DFT results

TiVTaS6 (space group P3m1) | BEEF-vdW (remark: doubtful: it relaxed to a cell whose proportions differ from the given one's by over 8%) | density of states within about 0.2 eV of the Fermi level 0.403 states/eV per atom | spin polarisation near the Fermi level 32.27 % | largest spin moment on one atom 1.124 μB